Calculated properties

r2SCAN50 run on In4AlP3Sb2 in Imm2 finished: calculated minimum direct band gap = 2.941 eV
HSE06 run on HgSnSeTe in P6₃mc finished: calculated minimum direct band gap = 0.712 eV, median photon energy hν for optical transitions = 3.311 eV
HSE06 run on ordered PbS₀.₂₅Se₀.₂₅Te₀.₅ in Imma, +4.5% shear, axes [010] and [001] finished: calculated minimum direct band gap = 0.753 eV
HSE06 run on calcium strontium palladium oxide (CaSr₂PdO₅) in Immm finished: calculated minimum direct band gap = 1.782 eV
LDA run on barium indium oxide (Ba₃In₂O₆) in I4/mmm, ε_biax = -0.8% in the (001) plane finished: calculated minimum direct band gap = 1.476 eV
LDA run on C10H6Cl2N2O4 in P-1 finished: calculated minimum direct band gap = 1.333 eV
DSH run on LaLiCdAs2 in P3m1, +0.75% biaxial strain in the (0001) plane finished: calculated minimum direct band gap = 1.583 eV
PBEsol+D3(BJ) run on rubidium potassium cadmium oxide (RbKCdO₂) in I4mm, ε_biax = +1.5% in the (001) plane finished: calculated minimum direct band gap = 1.610 eV
r2SCAN0 run on C5BCl2MnO5 in Fdd2 finished: calculated minimum direct band gap = 6.113 eV
TASK run on K₂SiH₆ in Fm-3m finished: calculated minimum direct band gap = 4.713 eV
B1WC run on TlH₂N in P2₁/m finished: calculated minimum direct band gap = 1.829 eV
revPBE0 run on ordered In₀.₂Ga₀.₈N in Cm finished: calculated minimum direct band gap = 2.953 eV; vs observed: In0.2Ga0.8N (alloy, P63mc): band gap = 2.4 eV (film, 298 K, n-type, corrected for Fermi energy using interpolated electron mass, resonant Raman scattering)